Simulation summary

According to r2SCAN meta-GGA, Pd6AlBi (P4/mmm) has an average QTAIM atomic volume of Pd of 16.8 Å^3, an average QTAIM atomic volume of Al of 7.5 Å^3 and an average QTAIM atomic volume of Bi of 18.4 Å^3.
According to r2SCAN meta-GGA, orthorhombic YbIn$_2$S$_4$ (Cccm) has an average QTAIM atomic volume of Yb of 17.2 Å^3, an average QTAIM atomic volume of In of 17.4 Å^3 and an average QTAIM atomic volume of S of 28.4 Å^3.